Compound  Symmetry  Theory  Result
C15 EuIr$_2$  -  DFT (PBE)  theoretical density 15.90 g/cc; energy relative to competing phases -164 meV atom⁻¹; crystal binding energy relative to isolated atoms 6.07 eV/atom; DOS at E$_F$ 1.76 per eV per atom
NaPaO3  Im-3  r2SCAN meta-GGA  theoretical density 6.77 g/cc; energy relative to competing phases 16 meV atom⁻¹; crystal binding energy relative to isolated atoms 6.49 eV/atom
CdH$_5$IN$_2$  Cm  optB86b-vdW  theoretical density 3.59 g/cc
TlCu(SeO4)(OH)  P21/m  r²SCAN+rVV10  theoretical density 5.96 g/cc; energy relative to competing phases -9 meV atom⁻¹; crystal binding energy relative to isolated atoms 3.76 eV/atom